* 4H-SiC (P63mc), pair made of the C self-interstitial and a S dopant on a C site (C_i–S_C), 4H polytype, charge +1, spin 1/2, on the hexagonal site of C, about C1 symmetry, nucleus: Si with 4 C at 1.86 to 1.89 Å, 2.25 Å from the atom with the most spin: DD-PBE0 on HSE06 geometries Voronoi spin population of the atom 0.030 electrons
* monoclinic HfO2, pair made of an Y dopant on a Hf site and a Sn dopant on a Hf site (YHf–SnHf), charge 0, spin 1/2, about C1 symmetry, nucleus: Hf with 7 O at 2.03 to 2.20 Å, 2.2 Å from the atom with the most spin: r²SCAN on HSE06 geometries Voronoi spin population of the atom -0.006 electrons